DFT results

r2SCAN+rVV10 gives antipolar orthorhombic (Pbca) ZrO2 with Sc on 12.5% of the cation sites and compensating vacancies on 3.12% of the O sites (clamped to the polar phase's (001) plane at 0% biaxial strain, in its own lowest orientation, one quasi-random Zr28Sc4O62 cell) a Bader charge of Sc (average) of 2.12 e, a Bader charge of Zr (average) of 2.68 e and a Bader charge of O (average) of -1.35 e.

r2SCAN+rVV10 predicts that the antipolar Pbca phase of HfO<sub>2</sub> with Sc substituted on 12.5% of the cation sites and 3.12% of the O sites vacant for charge compensation (on a (001) polar-phase template at 0% epitaxial strain, in its own energetically favored orientation, one Hf<sub>28</sub>Sc<sub>4</sub>O<sub>62</sub> quasirandom configuration) has a Bader charge of Sc (average) of 2.13 e, a Bader charge of Hf (average) of 2.72 e and a Bader charge of O (average) of -1.37 e.